DFT results

crystal & space group & method & result \\
\hline
Mo$_{2}$Pd$_{2}$GeSi & Pmc2$_{1}$ & vdW-DF3-opt1 & formation energy -0.27 eV per atom \\
HgTl$_{2}$PbBr$_{4}$ & C2/m & HSE06 & computed band gap 2.42 eV \\